{"formula": "hexagonal BF3", "sg": "P6_3/m, No. 176", "xc": "CCSD(T) on pairs of molecules (with Hartree-Fock, MP2 and D4 for the rest)", "lattice energy by CCSD(T) [kJ/mol]": 23.0}
{"formula": "orthorhombic CNCl", "sg": "Pmmn, No. 59", "xc": "CCSD(T) on pairs of molecules (with Hartree-Fock, MP2 and D4 for the rest)", "lattice energy by CCSD(T) [kJ/mol]": 43.5}